Calculated properties

With ωB97M-V/C-PCM//B3LYP-D4, we obtain for Ge-H bond cleavage in Ge(GeH₃)₂(SiH₃)-H (SiGe cluster model) by aqueous HF₂⁻ (direct reaction in 1 M etchant without forming an adduct, 3 extra explicit solvent waters) (remark: this method missed its lab check; the change with temperature is unreliable; ωB97M-V's barriers for Ge and SiGe are far above those from measured etch rates) a common logarithm of the transition-state theory (TST) rate per bond per second in 1 molar etchant at 80 °C of -9.5.
With LC-ωPBE-D3(BJ)/SMD//B3LYP-D4, we obtain for the aqueous cleavage of the Si-C bond of Si(OH)F2-CH2SiH3 (a cluster model of SiC or SiCO) by water (3 further explicit waters, in pure water, associative path) (remark: this method missed its lab check; the change with temperature is unreliable) a lg(k/s⁻¹) per bond from Eyring theory in pure H2O at 80 °C of -12.1 and a lg(k/s⁻¹) per bond from Eyring theory in pure H2O at 160 °C of -9.0.
With r2SCAN-D4/SMD//B3LYP-D4, we obtain for the wet chemical oxidation of the Si-Ge bond in SiGe (cluster model SiH₂(GeH₃)-GeH₃) by ClO⁻ in water (stepwise oxidative pathway, 1 M etchant, 3 added explicit waters) (remark: this method missed its lab check; the change with temperature is unreliable; ωB97M-V's barriers for Ge and SiGe are far above those from measured etch rates) a common logarithm of the transition-state theory (TST) rate per bond per second in 1 molar etchant at 80 °C of 4.6.
With PBE0-D3(BJ)/SMD//B3LYP-D4, we obtain for the aqueous oxidation of the Si-Si bond of Si(OSiH3)(SiH3)2-SiH3 (a cluster model of silicon under its native oxide) by peracetic acid (stepwise oxidative pathway, 1 M etchant, 3 added explicit waters) (remark: this method missed its lab check; the change with temperature is unreliable) a common logarithm of the transition-state theory (TST) rate per bond per second in 1 molar etchant at 80 °C of -1.9.
Calculations on the HF₂⁻-induced splitting of the Si–N bond of the water-solvated silicon nitride cluster Si(NH₂)₂F-NH₂ (3 additional explicit water molecules, 1 M etchant, associative mechanism) with DLPNO-CCSD(T)/CBS//B3LYP-D4 plus ωB97M-V/SMD solvation (remark: this method missed its lab check; the change with temperature is unreliable; ωB97M-V's Si-N barriers are far below those from measured etch rates) yield a common logarithm of the transition-state theory (TST) rate per bond per second in 1 molar etchant at 80 °C of 4.8.
Calculations on the aqueous cleavage of the Si-Ge bond of SiH(SiH3)2-GeH3 (a cluster model of SiGe) by OH⁻ (3 further explicit waters, etchant at 1 mol/L, associative path) with r2SCAN-D4/SMD//B3LYP-D4 (remark: this method missed its lab check; the change with temperature is unreliable; ωB97M-V's barriers for Ge and SiGe are far above those from measured etch rates) yield a common logarithm of the transition-state theory (TST) rate per bond per second in 1 molar etchant at 80 °C of 2.6.
With r2SCAN-D4/SMD//B3LYP-D4, we obtain for the cleavage of the Si–N bond of the silicon nitride cluster model Si(OH)₃-NH₂ by H₃PO₄ in aqueous solution (4 additional explicit water molecules, 1 M etchant, associative mechanism) (remark: this method missed its lab check; the change with temperature is unreliable; ωB97M-V's Si-N barriers are far below those from measured etch rates) a common logarithm of the transition-state theory (TST) rate per bond per second in 1 molar etchant at 80 °C of 9.8 and a common logarithm of the transition-state theory (TST) rate per bond per second in 1 molar etchant at 160 °C of 10.4.
Calculations on Si–O bond rupture on acid hydrolysis of Si(CH₃)₃-OSi(CH₃)₃ with H₃O⁺ in aqueous medium (direct reaction in 1 M etchant without forming an adduct, 3 extra explicit solvent waters) with r2SCAN-D4/SMD//B3LYP-D4 (remark: this method missed its lab check; the change with temperature is unreliable; a structure keeps a stray imaginary mode; probably too high, as the hydronium must stay beside the bond) yield a common logarithm of the transition-state theory (TST) rate per bond per second in 1 molar etchant at 80 °C of -2.4 and a common logarithm of the transition-state theory (TST) rate per bond per second in 1 molar etchant at 160 °C of -1.1.
With PBE0-D3(BJ)/SMD//B3LYP-D4, we obtain for OH⁻-mediated Ge–Si bond scission in the SiGe model cluster Ge(GeH₃)₂(OH)-SiH₃ in water (3 additional explicit water molecules, 1 M etchant, associative mechanism) (remark: this method missed its lab check; the change with temperature is unreliable; ωB97M-V's barriers for Ge and SiGe are far above those from measured etch rates) a common logarithm of the transition-state theory (TST) rate per bond per second in 1 molar etchant at 80 °C of -1.5.
With ωB97M-V/C-PCM//B3LYP-D4, we obtain for the aqueous cleavage of the Si-N bond of Si(NH2)2F-NHSiH3 (a cluster model of silicon nitride) by HF (4 further explicit waters, etchant at 1 mol/L, associative path) (remark: this method missed its lab check; the change with temperature is unreliable; probably overstates the barrier, as another protonated group would leave first; ωB97M-V's Si-N barriers are far below those from measured etch rates) a common logarithm of the transition-state theory (TST) rate per bond per second in 1 molar etchant at 80 °C of 3.4.
Calculations on the aqueous cleavage of the Si-C bond of Si(OH)F2-CH2SiH3 (a cluster model of SiC or SiCO) by acid hydrolysis with H3O⁺ (3 further explicit waters, etchant at 1 mol/L, associative path) with PBE0-D3(BJ)/SMD//B3LYP-D4 (remark: this method missed its lab check; the change with temperature is unreliable; probably too high, as the hydronium must stay beside the bond) yield a common logarithm of the transition-state theory (TST) rate per bond per second in 1 molar etchant at 80 °C of -16.2 and a common logarithm of the transition-state theory (TST) rate per bond per second in 1 molar etchant at 160 °C of -12.9.
With LC-ωPBE-D3(BJ)/SMD//B3LYP-D4, we obtain for the hydrolytic splitting of the Ge–Ge bond of the Ge model cluster GeH₂(GeH₃)-GeH₃ in water with the help of H₃PO₄ (direct reaction in 1 M etchant without forming an adduct, 3 extra explicit solvent waters) (remark: this method missed its lab check; the change with temperature is unreliable; ωB97M-V's barriers for Ge and SiGe are far above those from measured etch rates) a common logarithm of the transition-state theory (TST) rate per bond per second in 1 molar etchant at 80 °C of -16.9 and a common logarithm of the transition-state theory (TST) rate per bond per second in 1 molar etchant at 160 °C of -13.2.
Calculations on the aqueous cleavage of the Si-F bond of Si(SiH3)3-F (a cluster model of silicon after a halogen's etch) by acid hydrolysis with H3O⁺ (1 further explicit water, etchant at 1 mol/L, direct path with no adduct) with LC-ωPBE-D3(BJ)/SMD//B3LYP-D4 (remark: this method missed its lab check; the change with temperature is unreliable; rough, as its top isn't a saddle; with so few waters the separated reactants lie too high, so the etchant seems too reactive) yield a common logarithm of the transition-state theory (TST) rate per bond per second in 1 molar etchant at 80 °C of -3.6 and a common logarithm of the transition-state theory (TST) rate per bond per second in 1 molar etchant at 160 °C of -1.9.
With DLPNO-CCSD(T)/CBS//B3LYP-D4 plus ωB97M-V/SMD solvation, we obtain for the aqueous cleavage of the Ge-Si bond of GeH(OH)2-SiH3 (a cluster model of SiGe) by F⁻ (3 further explicit waters, etchant at 1 mol/L, associative path) (remark: this method missed its lab check; the change with temperature is unreliable; ωB97M-V's barriers for Ge and SiGe are far above those from measured etch rates) a common logarithm of the transition-state theory (TST) rate per bond per second in 1 molar etchant at 80 °C of -9.9.
Calculations on the aqueous cleavage of the Si-N bond of Si(NH2)2F-NHSiH3 (a cluster model of silicon nitride) by NH2OH (by its O) (3 additional explicit water molecules, 1 M etchant, associative mechanism) with PBE0-D3(BJ)/SMD//B3LYP-D4 (remark: this method missed its lab check; the change with temperature is unreliable; probably overstates the barrier, as another protonated group would leave first; ωB97M-V's Si-N barriers are far below those from measured etch rates) yield a common logarithm of the transition-state theory (TST) rate per bond per second in 1 molar etchant at 80 °C of 4.8.
With PBE0-D3(BJ)/SMD//B3LYP-D4, we obtain for HF₂⁻-mediated Si–O bond scission in the SiO₂ model cluster SiF₃-OSiF₃ in water (3 additional explicit water molecules, 1 M etchant, associative mechanism) (remark: this method missed its lab check; the change with temperature is unreliable; rough, as its top isn't a saddle; a lower path may exist) a common logarithm of the transition-state theory (TST) rate per bond per second in 1 molar etchant at 80 °C of 2.3.